DFT results

We ran rev-vdW-DF2 on the bond-breaking step BH3* → BH2* + H* on chlorine-precovered ruthenium (0001), 6.9 Cl nm⁻² (1.02 nm² surface supercell) (remark: the saddle has no imaginary mode on a rigid slab; the saddle is mainly another motion than the bond's breaking) and found that its transition-state B–H bond length for the bond being broken is 1.36 Å, its Q_ads^TS (Bader, net) is -0.20 e and its ZPE correction to the forward barrier is -0.02 eV.